Q: What does HISS+SOC give for GeC (germanium carbide) in No. 187?
A: The calculated largest energy gap near the Fermi level is 1.583 eV and the calculated highest occupied to lowest unoccupied eigenvalue gap is 1.583 eV.

Q: What does r²SCAN give for a neutral vacancy on the zinc sublattice in YPt2Zn in No. 123 (32-atom host supercell)?
A: The electronic density of states near the Fermi level (within about 0.4 eV) is 0.221 states/eV per atom.

Q: What does r²SCAN give for the (1 1 1) Nb2Ru6B surface in No. 225 (13.6 Å thick)?
A: The average nearest-neighbor distance ⟨dNN⟩ is 2.183 Å, the film thickness measured between the outermost atomic centers is 11.34 Å and the minimum nearest-neighbour distance is 2.019 Å.

Q: What does r²SCAN give for W2IrRh3Al2 in I4mm?
A: The ΔEf is -0.7 eV/atom.

Task: estimate the PET-MAD-S 1.6 (machine-learned potential) result for cadmium substituting for molybdenum in MoAl5 in No. 167 (1 out of 8).
Answer: substitution energy 3.2 eV

Q: What does AM05 give for tin substituting for aluminum in YSc2AlO6 in No. 146 (1 out of 4)?
A: The total magnetic moment per cell is 1 μB and the largest local spin magnetic moment μ_spin is 0.159 μB.

Task: estimate the r2SCAN+SOC result for the (0001) Ir2Pt surface in No. 164 (20.0 Å thick).
Answer: electronic density of states near the Fermi level (within about 0.2 eV) 1.222 states/eV per atom

Q: What does HSE give for indium substituting for germanium (site 12 of 12) in ordered Sn0.0625Ge0.75Si0.1875 in No. 6 (1 out of 24)?
A: The calculated highest occupied to lowest unoccupied eigenvalue gap is 0.000 eV.

Q: What does MGGAC give for the (10-11) MgSnP surface in No. 166 (7.6 Å thick)?
A: The vacuum work function is 4.5 eV.

Q: What does TASK give for a sheet of CBiO3 in R-3m (1 layer)?
A: The E_vac − E_VBM is 5.5 eV.

Q: What does r²SCAN give for Nb3PS6 in No. 11?
A: The ρ is 4.476 g cm⁻³, the average nearest-neighbor distance ⟨dNN⟩ is 2.379 Å, the lattice parameter along the a axis is 10.26 Å, the lattice parameter b is 3.478 Å, the c-axis lattice parameter is 11.04 Å and the β (conventional cell) is 108.9 °.

Task: estimate the optB88-vdW result for the (1 0 1) Ti4SiBi2 surface in No. 140 (11.1 Å thick).
Answer: vacuum work function 3.7 eV